Simulation summary

Rh(cyclo[CH2CHCHCHCHCH])* on Rh(211) | optB88-vdW//rev-vdW-DF2 (remark: the same calculation in rev-vdW-DF2 missed its lab check) | formation energy w.r.t. Rh(s) + CH4(g) + H2(g): 4.22 eV
CH3CCH2 on Co(0001) | rev-vdW-DF2 (remark: this method missed its lab check; some starts fell apart, so it may be short-lived) | formation energy ΔEf with respect to gaseous CH4 and H2: 2.30 eV
one F atom replacing one O atom in amorphous In-Ga-Zn oxide (In:Ga:Zn atomic ratio 5:1:6), O position, pre-defect bond distances (Å): 1.90 (Ga), 1.97 (Zn), 2.11 (In), 2.12 (Zn), EC − EF = 0, ref. ½F2 and ½O2 | HSE06 (relaxed in HSE06) (remark: a learned potential made the glass; not checked against measurements; one site in one model) | ΔEf (charge +1): -1.26 eV
N on O's site in amorphous In-Ga oxide (In:Ga = 1:2), at an O site originally bonded to Ga at 1.88 Å, Ga at 1.94 Å, Ga at 2.03 Å, Ga at 2.07 Å, Fermi level at the conduction band minimum, against ½N2 and ½O2 | HISS (remark: a learned potential made the glass; not checked against measurements, and a related check on crystals missed; one site in one model) | ΔEf (charge +1): 6.65 eV | ΔEf (charge -1): 3.75 eV
interstitial O in amorphous Ga-Zn-O with an Ga/Zn atomic ratio of 1/5, mean over 3 sites with 4 Zn around the defect's anion, Fermi level at the conduction band minimum, against ½O2 | hybrid DFT (HSE06) (remark: a learned potential made the glass; not checked against measurements, and a related check on crystals missed) | ΔEf (charge -2): -1.59 eV
P2 adsorbed on RhSi(011) (MnP type, b < a < c setting) with Si termination | rev-vdW-DF2 (remark: this method missed its lab check) | formation energy ΔEf with respect to gaseous PH3 and H2: -1.63 eV
OH adsorbed on Si-terminated PtSi(011) (axes b < a < c) | optB88-vdW//rev-vdW-DF2 (remark: the same calculation in rev-vdW-DF2 missed its lab check) | formation energy ΔEf with respect to gaseous H2O and H2: -1.52 eV
O interstitial in amorphous In2O3, at a site where it rests at charge 0 as a peroxide ion, with O bonded to In at 2.23 Å, In at 2.31 Å, In at 2.49 Å, and O bonded to In at 2.16 Å, In at 2.43 Å, Fermi level at the conduction band minimum, against ½O2 | hybrid DFT (HSE06) (remark: a learned potential made the glass; not checked against measurements, and a related check on crystals missed; one site in one model) | ΔEf (charge 0): 1.12 eV | ΔEf (charge -2): 0.26 eV
MoCl on Si-terminated tetragonal MoSi2(112) with 12.1 preadsorbed O atoms per nm², in-plane cell area 1.24 nm² | RPBE//rev-vdW-DF2 (remark: the same calculation in rev-vdW-DF2 missed its lab check on clean surfaces; the surface itself rearranges; the layer rearranges into a higher form than its reference, and a lower one may exist; an adsorbed atom has sunk below the surface; the layer has a lower arrangement that the search missed; may include a further rebuilding of the surface) | formation energy w.r.t. Mo(s) + HCl(g) + H2(g): 0.97 eV | E_ads − E_ads(clean surface), positive if weaker: 2.36 eV
atomic H on C6H6-precovered Mo(110) (2.3 C6H6/nm²), in-plane cell area 1.75 nm² | RPBE//rev-vdW-DF2 (remark: the same calculation in rev-vdW-DF2 missed its lab check on clean surfaces) | E_f [reference species: H2(g)]: -0.51 eV
peroxy linkage formed by self-trapped holes (charge state +2) in an amorphous oxide of Ga and Zn in the atomic ratio 5:1, on atoms within a few Å of an O site at the top of the valence band, originally bonded to Ga at 1.75 Å, Ga at 1.79 Å, Fermi level at the conduction band minimum, against the perfect film | HISS (remark: a learned potential made the glass; not checked against measurements, and a related check on crystals missed; one site in one model) | ΔEf (charge +2): 6.01 eV
interstitial F in amorphous In-Ga-Zn oxide (In:Ga:Zn = 1:4:1), at a site where it rests at charge -1 as a fluoride ion, with F bonded to Zn at 2.06 Å, Zn at 2.14 Å, In at 2.20 Å, Fermi level at the conduction band minimum, against ½F2 | HSE06 (relaxed in HSE06) (remark: a learned potential made the glass; not checked against measurements; one site in one model) | ΔEf (charge -1): -3.31 eV